When a (210)-oriented B2 ZrZn surface is calculated with DFT-r2SCAN, the surface energy is 2.00 J/m2.

When a (20$\bar{3}$)-oriented Tl$_5$Hg$_2$Te$_5$ surface (C2/m) is calculated with r2SCAN+rVV10, the surface energy is 0.30 J/m2.